Computed values

crystal, space group, case, method, remark, result
cubic NaNbO3, -, under 2 GPa, GGA-PBEsol, doubtful, orientationally averaged effective hole mass (harmonic average) 1.580 m0
CsCoS2, "R3m, #160", cell parameters taken from CsIrS2, GGA-PBEsol, -, orientationally averaged effective hole mass (harmonic average) 2.157 m0; G_VRH 32.01 GPa; E_VRH 77.46 GPa; stiffness matrix element C11 92.09 GPa; stiffness matrix element C12 21.65 GPa
KNaBeGeBr6, R3, -, r²SCAN, doubtful, orientationally averaged effective hole mass (harmonic average) 3.192 m0
KSrHgSb, "P-43m, #215", -, r²SCAN, -, orientationally averaged effective hole mass (harmonic average) 0.427 m0; G_VRH 17.07 GPa; E_VRH 41.28 GPa; stiffness matrix element C11 46.77 GPa; stiffness matrix element C12 12.12 GPa
Hg3Mg5S7Se, P3m1, -2% biaxial strain in the (0001) plane, rSCAN, -, orientationally averaged effective hole mass (harmonic average) 0.507 m0
LaLuO3, "P3m1, #156", (11-20) in-plane biaxial strain of -0.8%, vdW-DF-C09, -, orientationally averaged effective hole mass (harmonic average) 1.082 m0
C12H10As2Te2, P1, -, r²SCAN+D3(BJ)-ATM+SOC, -, orientationally averaged effective hole mass (harmonic average) 0.866 m0
SnZnSe2, "P3m1, #156", -, BEEF-vdW, -, orientationally averaged effective hole mass (harmonic average) 0.762 m0